Crystal  Functional  Remark  Result
coherent epitaxial Pd film on Zn(0001)  PBEsol  the same calculation in r2SCAN+rVV10 missed its lab check on wetting  energy cost per film atom of growing monolayer 1 from strain-free bulk metal (negative when wetting is favoured) 0.08 eV; formation energy per atom of monolayer 2 relative to the unstrained bulk metal 0.13 eV; formation energy per atom of monolayer 3 relative to the unstrained bulk metal 0.14 eV; areal energy cost of depositing the first monolayer from the bulk metal (negative if favorable) 0.22 J m⁻²; adsorption energy per atom of the first monolayer, free-atom reference (positive = exothermic) 4.36 eV; subsurface burial energy of the first monolayer, per atom (negative if burial is favored) -0.48 eV
pseudomorphic Ru on Nb(100)  r2SCAN+rVV10  this method missed its lab check on wetting  energy cost per film atom of growing monolayer 1 from strain-free bulk metal (negative when wetting is favoured) -0.55 eV; formation energy per atom of monolayer 2 relative to the unstrained bulk metal 0.95 eV; formation energy per atom of monolayer 3 relative to the unstrained bulk metal 0.48 eV; areal energy cost of depositing the first monolayer from the bulk metal (negative if favorable) -0.81 J m⁻²; adsorption energy per atom of the first monolayer, free-atom reference (positive = exothermic) 7.22 eV; subsurface burial energy of the first monolayer, per atom (negative if burial is favored) 0.28 eV
coherent epitaxial Fe film on Ir(100)  PBEsol  the same calculation in r2SCAN+rVV10 missed its lab check on wetting  energy cost per film atom of growing monolayer 1 from strain-free bulk metal (negative when wetting is favoured) -0.12 eV; formation energy per atom of monolayer 2 relative to the unstrained bulk metal 0.06 eV; formation energy per atom of monolayer 3 relative to the unstrained bulk metal -0.01 eV; areal energy cost of depositing the first monolayer from the bulk metal (negative if favorable) -0.26 J m⁻²; adsorption energy per atom of the first monolayer, free-atom reference (positive = exothermic) 5.77 eV; subsurface burial energy of the first monolayer, per atom (negative if burial is favored) -0.06 eV
pseudomorphic rhenium on a single layer of WS2  PBEsol  the same calculation in r2SCAN+rVV10 missed its lab check on wetting  energy cost per film atom of growing monolayer 1 from strain-free bulk metal (negative when wetting is favoured) 3.74 eV; formation energy per atom of monolayer 2 relative to the unstrained bulk metal -0.29 eV; formation energy per atom of monolayer 3 relative to the unstrained bulk metal 0.93 eV; areal energy cost of depositing the first monolayer from the bulk metal (negative if favorable) 6.99 J m⁻²; adsorption energy per atom of the first monolayer, free-atom reference (positive = exothermic) 5.04 eV
coherent epitaxial Zn film on Au(111)  rev-vdW-DF2  the same calculation in r2SCAN+rVV10 missed its lab check on wetting  energy cost per film atom of growing monolayer 1 from strain-free bulk metal (negative when wetting is favoured) -0.12 eV; formation energy per atom of monolayer 2 relative to the unstrained bulk metal -0.02 eV; formation energy per atom of monolayer 3 relative to the unstrained bulk metal -0.02 eV; areal energy cost of depositing the first monolayer from the bulk metal (negative if favorable) -0.26 J m⁻²; adsorption energy per atom of the first monolayer, free-atom reference (positive = exothermic) 1.22 eV; subsurface burial energy of the first monolayer, per atom (negative if burial is favored) -0.24 eV
coherent epitaxial Cu film on Ni(111)  rev-vdW-DF2  the same calculation in r2SCAN+rVV10 missed its lab check on wetting  energy cost per film atom of growing monolayer 1 from strain-free bulk metal (negative when wetting is favoured) -0.16 eV; formation energy per atom of monolayer 2 relative to the unstrained bulk metal -0.01 eV; formation energy per atom of monolayer 3 relative to the unstrained bulk metal 0.02 eV; areal energy cost of depositing the first monolayer from the bulk metal (negative if favorable) -0.49 J m⁻²; adsorption energy per atom of the first monolayer, free-atom reference (positive = exothermic) 3.76 eV; subsurface burial energy of the first monolayer, per atom (negative if burial is favored) 0.22 eV
coherent epitaxial Cu film on Pd(111)  r2SCAN+rVV10  this method missed its lab check on wetting; the program warned about an electronic state; the slab's magnetism may be an artefact  energy cost per film atom of growing monolayer 1 from strain-free bulk metal (negative when wetting is favoured) 0.02 eV; formation energy per atom of monolayer 2 relative to the unstrained bulk metal 0.06 eV; formation energy per atom of monolayer 3 relative to the unstrained bulk metal 0.13 eV; areal energy cost of depositing the first monolayer from the bulk metal (negative if favorable) 0.05 J m⁻²; adsorption energy per atom of the first monolayer, free-atom reference (positive = exothermic) 4.11 eV; subsurface burial energy of the first monolayer, per atom (negative if burial is favored) -0.24 eV
pseudomorphic Os on Au(100)  PBEsol  the same calculation in r2SCAN+rVV10 missed its lab check on wetting  energy cost per film atom of growing monolayer 1 from strain-free bulk metal (negative when wetting is favoured) 2.94 eV; formation energy per atom of monolayer 2 relative to the unstrained bulk metal -0.78 eV; formation energy per atom of monolayer 3 relative to the unstrained bulk metal 1.04 eV; areal energy cost of depositing the first monolayer from the bulk metal (negative if favorable) 5.66 J m⁻²; adsorption energy per atom of the first monolayer, free-atom reference (positive = exothermic) 6.52 eV; subsurface burial energy of the first monolayer, per atom (negative if burial is favored) -1.06 eV
coherent epitaxial Ti film on Rh(100)  r2SCAN+rVV10  this method missed its lab check on wetting  energy cost per film atom of growing monolayer 1 from strain-free bulk metal (negative when wetting is favoured) -0.88 eV; formation energy per atom of monolayer 2 relative to the unstrained bulk metal 0.02 eV; formation energy per atom of monolayer 3 relative to the unstrained bulk metal 0.00 eV; areal energy cost of depositing the first monolayer from the bulk metal (negative if favorable) -1.96 J m⁻²; adsorption energy per atom of the first monolayer, free-atom reference (positive = exothermic) 5.75 eV; subsurface burial energy of the first monolayer, per atom (negative if burial is favored) -0.95 eV
pseudomorphic Al on bare TiN(100)  PBEsol  the same calculation in r2SCAN+rVV10 missed its lab check on wetting  energy cost per film atom of growing monolayer 1 from strain-free bulk metal (negative when wetting is favoured) 0.17 eV; formation energy per atom of monolayer 2 relative to the unstrained bulk metal 0.09 eV; formation energy per atom of monolayer 3 relative to the unstrained bulk metal 0.17 eV; areal energy cost of depositing the first monolayer from the bulk metal (negative if favorable) 0.31 J m⁻²; adsorption energy per atom of the first monolayer, free-atom reference (positive = exothermic) 3.64 eV
coherent epitaxial Ti film on Pt(110)  PBEsol  the same calculation in r2SCAN+rVV10 missed its lab check on wetting  energy cost per film atom of growing monolayer 1 from strain-free bulk metal (negative when wetting is favoured) -1.94 eV; formation energy per atom of monolayer 2 relative to the unstrained bulk metal 0.40 eV; formation energy per atom of monolayer 3 relative to the unstrained bulk metal -0.29 eV; areal energy cost of depositing the first monolayer from the bulk metal (negative if favorable) -2.87 J m⁻²; adsorption energy per atom of the first monolayer, free-atom reference (positive = exothermic) 7.76 eV; subsurface burial energy of the first monolayer, per atom (negative if burial is favored) -0.71 eV
coherent epitaxial Fe film on W(100)  rev-vdW-DF2  the same calculation in r2SCAN+rVV10 missed its lab check on wetting  energy cost per film atom of growing monolayer 1 from strain-free bulk metal (negative when wetting is favoured) -0.59 eV; formation energy per atom of monolayer 2 relative to the unstrained bulk metal 0.08 eV; formation energy per atom of monolayer 3 relative to the unstrained bulk metal 0.15 eV; areal energy cost of depositing the first monolayer from the bulk metal (negative if favorable) -0.95 J m⁻²; adsorption energy per atom of the first monolayer, free-atom reference (positive = exothermic) 5.63 eV; subsurface burial energy of the first monolayer, per atom (negative if burial is favored) 0.86 eV
coherent epitaxial Ta film on Mo(100)  r2SCAN+rVV10  this method missed its lab check on wetting; the slab's magnetism may be an artefact  energy cost per film atom of growing monolayer 1 from strain-free bulk metal (negative when wetting is favoured) -0.33 eV; formation energy per atom of monolayer 2 relative to the unstrained bulk metal -0.15 eV; formation energy per atom of monolayer 3 relative to the unstrained bulk metal -0.16 eV; areal energy cost of depositing the first monolayer from the bulk metal (negative if favorable) -0.53 J m⁻²; adsorption energy per atom of the first monolayer, free-atom reference (positive = exothermic) 8.63 eV; subsurface burial energy of the first monolayer, per atom (negative if burial is favored) 0.01 eV
coherent epitaxial Ni film on Ru(0001)  PBEsol  the same calculation in r2SCAN+rVV10 missed its lab check on wetting  energy cost per film atom of growing monolayer 1 from strain-free bulk metal (negative when wetting is favoured) -0.05 eV; formation energy per atom of monolayer 2 relative to the unstrained bulk metal 0.23 eV; formation energy per atom of monolayer 3 relative to the unstrained bulk metal 0.22 eV; areal energy cost of depositing the first monolayer from the bulk metal (negative if favorable) -0.12 J m⁻²; adsorption energy per atom of the first monolayer, free-atom reference (positive = exothermic) 5.50 eV; subsurface burial energy of the first monolayer, per atom (negative if burial is favored) 0.55 eV
pseudomorphic Co on Au(110)  r2SCAN+rVV10  this method missed its lab check on wetting; includes a change of the substrate itself; a form with a torn or sheared substrate is lower; the reference is hcp Co, though this method puts fcc lower  energy cost per film atom of growing monolayer 1 from strain-free bulk metal (negative when wetting is favoured) 0.73 eV; areal energy cost of depositing the first monolayer from the bulk metal (negative if favorable) 0.99 J m⁻²
coherent epitaxial Ru film on Pd(110)  RPBE  the same calculation in r2SCAN+rVV10 missed its lab check on wetting; the program warned about an electronic state; the slab's magnetism may be an artefact  energy cost per film atom of growing monolayer 1 from strain-free bulk metal (negative when wetting is favoured) 1.23 eV; formation energy per atom of monolayer 2 relative to the unstrained bulk metal 0.08 eV; formation energy per atom of monolayer 3 relative to the unstrained bulk metal 0.17 eV; areal energy cost of depositing the first monolayer from the bulk metal (negative if favorable) 1.76 J m⁻²; adsorption energy per atom of the first monolayer, free-atom reference (positive = exothermic) 4.75 eV